Calculated properties

r2SCAN ΔSCF on r2SCAN+rVV10 geometries predicts that a surface Mg atom (bonded to 5 O, and to N of the adsorbate; 0.1 Å above the adsorbate-free surface's top heavy atom) beside intact adsorbed HNMe2 on bare (100) face of MgO (coverage 0.71 per nm²) has a Mg 2p3/2 core-level shift with respect to the substrate line of 0.37 eV, an initial-state contribution to the substrate-referenced magnesium 2p3/2 binding-energy shift of 0.19 eV and a final-state (screening) contribution to the Mg 2p3/2 binding energy shift from the substrate line of 0.18 eV.